First-principles data

When MoVN2 in P4/mmm is calculated with GGA-PBE (remark: doubtful: it includes the strain energy of another functional's geometry), the energy of formation is -0.46 eV per atom.